Calculated properties

Pt2P3N (space group P21), -4.5% uniaxial strain along [010]
functional: MACE-MPA-0 (machine-learned potential)
strain energy Es: 19.04 meV atom⁻¹
tension-positive uniaxial stress: -9.558 GPa

TaPt (space group Pmma), +1% uniaxial strain along [001]
functional: EAM (force field)
remark: doubtful: it relaxed to a cell whose proportions differ from the given one's by over 8%
strain energy Es: 0.668 meV atom⁻¹
tension-positive uniaxial stress: 1.283 GPa

CrB-type YGe (space group Cmcm), -2.4% uniaxial strain along [100]
functional: PBEsol
remark: doubtful
strain energy Es: 4.980 meV atom⁻¹

Y2AlInO6 (space group Cm), -3% biaxial strain in the (100) plane
functional: PBEsol
strain energy Es: 20.33 meV atom⁻¹
average in-plane stress (σxx + σyy)/2 (tensile > 0): -8.780 GPa

copper(I) tetracyanoborate (space group P-43m), ε_biax = -1.2% in the (111) plane
functional: N12
strain energy Es: 0.797 meV atom⁻¹
average in-plane stress (σxx + σyy)/2 (tensile > 0): -0.655 GPa

MgCO3 (space group P321), -2% uniaxial strain along [0001]
functional: MS0
strain energy Es: 2.102 meV atom⁻¹
tension-positive uniaxial stress: -3.213 GPa

AlGaS2Se (space group Cm), biaxially strained by +1% in the (100) plane, cell otherwise fixed
functional: SG4
strain energy Es: 1.016 meV atom⁻¹
average in-plane stress (σxx + σyy)/2 (tensile > 0): 0.847 GPa

ordered Sr0.5Ca0.5Sc2O4 (space group F-43m), ε_biax = +2.25% in the (110) plane
functional: r2SCAN
strain energy Es: 9.924 meV atom⁻¹
average in-plane stress (σxx + σyy)/2 (tensile > 0): 5.149 GPa

In2RbSe4Tl (space group P-6m2), ε_biax = -2% in the (10-10) plane
functional: SevenNet-0 (machine-learned potential)
strain energy Es: 3.401 meV atom⁻¹
average in-plane stress (σxx + σyy)/2 (tensile > 0): -0.947 GPa

RbKO2 (space group C2/c), +2.25% uniaxial strain along [001], other dimensions held
functional: r2SCAN
strain energy Es: 1.492 meV atom⁻¹
tension-positive uniaxial stress: 1.031 GPa

ordered Mg0.5Zn0.5S (space group P3m1), +3% uniaxial deformation along [1-100]
functional: r2SCAN
strain energy Es: 4.336 meV atom⁻¹
tension-positive uniaxial stress: 2.222 GPa

ZrAl3-type InPd3 (space group I4/mmm), ε_biax = +2% in the (100) plane
functional: optB86b-vdW
strain energy Es: 6.432 meV atom⁻¹
average in-plane stress (σxx + σyy)/2 (tensile > 0): 3.103 GPa

beryllium hydride (space group I-42d), uniaxial [100] strain of -3.6%, laterally clamped
functional: BEEF-vdW
strain energy Es: 2.296 meV atom⁻¹
tension-positive uniaxial stress: -2.047 GPa

SSeW (space group P-6m2), +1.2% shear deformation between [1-100] and [0001]
functional: r2SCAN+D3(BJ)
strain energy Es: 0.148 meV atom⁻¹
shear stress: 0.204 GPa

Cd2K2OSe2 (space group C2/m), biaxially strained by +3% in the (010) plane, cell otherwise fixed
functional: PBEsol
strain energy Es: 7.845 meV atom⁻¹
average in-plane stress (σxx + σyy)/2 (tensile > 0): 1.581 GPa

aluminum phosphide (space group P42/mnm), -1.5% uniaxial deformation along [001]
functional: PBEsol
strain energy Es: 1.900 meV atom⁻¹
tension-positive uniaxial stress: -1.869 GPa